Relaxed structures from a DFT study of the reaction TaF5* → TaF4* + F* on Al-terminated Al3Ta(110) precovered with 5.0 C2H5 per nm²

They can include metastable forms and reference structures, such as a clean host or a free molecule. Learned potentials proposed many of the starting structures, and made any amorphous part.

A slab (Al66C14H35Ta18), relaxed in rev-vdW-DF2 with the first 48 atoms held:
133
Lattice="10.8783 0 0 -2.7196 12.8247 0 0 0 27.5" pbc="T T F"
Al 1.36 2.138 6
Al 4.079 2.138 6
Al 6.799 2.138 6
Al 9.518 2.138 6
Al -1.36 6.412 6
Al 1.36 6.412 6
Al 4.079 6.412 6
Al 6.799 6.412 6
Al -1.36 10.687 6
Al 1.36 10.687 6
Al 4.079 10.687 6
Al 6.799 10.687 6
Al 0 0 7.36
Ta 2.72 0 7.36
Al 5.439 0 7.36
Ta 8.159 0 7.36
Ta 0 4.275 7.36
Al 2.72 4.275 7.36
Ta 5.439 4.275 7.36
Al 8.159 4.275 7.36
Al 0 8.55 7.36
Ta 2.72 8.55 7.36
Al 5.439 8.55 7.36
Ta 8.159 8.55 7.36
Al 1.36 2.138 8.72
Al 4.079 2.138 8.72
Al 6.799 2.138 8.72
Al 9.518 2.138 8.72
Al -1.36 6.412 8.72
Al 1.36 6.412 8.72
Al 4.079 6.412 8.72
Al 6.799 6.412 8.72
Al -1.36 10.687 8.72
Al 1.36 10.687 8.72
Al 4.079 10.687 8.72
Al 6.799 10.687 8.72
Ta 0 0 10.079
Al 2.72 0 10.079
Ta 5.439 0 10.079
Al 8.159 0 10.079
Al 0 4.275 10.079
Ta 2.72 4.275 10.079
Al 5.439 4.275 10.079
Ta 8.159 4.275 10.079
Ta 0 8.55 10.079
Al 2.72 8.55 10.079
Ta 5.439 8.55 10.079
Al 8.159 8.55 10.079
Al -1.359 10.691 11.336
Al 4.078 2.125 11.378
Al 6.795 2.133 11.378
Al 4.079 6.418 11.379
Al 6.798 6.425 11.369
Al 1.36 2.144 11.473
Al 9.503 2.159 11.473
Al -1.358 6.404 11.47
Al 1.376 6.388 11.487
Al 1.344 10.653 11.487
Al 4.079 10.688 11.46
Al 6.817 10.724 11.474
Ta 8.137 0.033 12.73
Ta -0.004 4.268 12.73
Ta 2.744 8.521 12.727
Ta 8.164 8.562 12.728
Ta -0.003 12.813 12.727
Ta 5.436 4.277 12.773
Al -0.017 0.132 13.006
Al 2.695 4.268 12.995
Al 8.172 4.284 12.962
Al 0.019 8.421 13.031
Al 5.454 8.686 13.027
Al 2.703 12.686 13.046
Al -1.345 10.691 13.91
Al 4.082 2.08 13.985
Al 6.763 2.083 13.975
Al 4.097 6.47 13.975
Al 6.781 6.47 13.972
Al 1.377 2.188 14.329
Al 9.469 2.209 14.316
Al 9.485 6.347 14.306
Al 1.345 10.572 14.298
Al 4.101 10.707 14.291
Al 6.849 10.78 14.269
Al 1.404 6.37 14.352
H -2.325 11.78 15.97
H 8.107 3.341 16.15
C 7.641 11.165 16.122
C 8.972 2.655 16.242
H -0.071 9.589 16.235
C 0.83 10.232 16.236
H 2.598 5.232 16.292
C 1.63 5.77 16.287
C 9.151 6.352 16.313
C 4.228 10.569 16.316
C 1.561 2.076 16.352
H 0.869 4.976 16.378
H 7.086 7.101 16.408
H 3.618 8.479 16.386
H 5.364 8.701 16.405
H 3.681 1.5 16.478
H 7.22 5.323 16.526
H 1.146 1.095 16.645
H 9.786 3.284 16.64
H 8.535 9.211 16.55
H 6.934 11.869 16.589
H 3.383 3.243 16.71
H -1.267 7.287 16.678
H 1.628 9.596 16.652
H 3.305 10.996 16.738
H 5.045 11.211 16.672
H -0.198 12.108 16.694
H 7.888 0.831 16.8
H 0.903 2.835 16.802
H -1.143 5.529 16.751
C 7.706 6.273 16.807
C 4.417 9.127 16.778
C 2.976 2.238 16.91
C 7.96 10.001 17.061
C 0.596 11.465 17.106
C 8.635 1.529 17.217
H 1.499 12.092 17.179
H 7.045 9.532 17.448
H 9.528 0.938 17.47
C 1.566 6.705 17.496
H 0.675 7.346 17.489
H 2.44 7.367 17.547
H 7.632 6.353 17.906
H 4.42 9.029 17.879
H 8.554 10.329 17.931
H 3.017 2.085 18.003
H 0.303 11.197 18.136
H 8.225 1.917 18.165
H 1.544 6.13 18.438
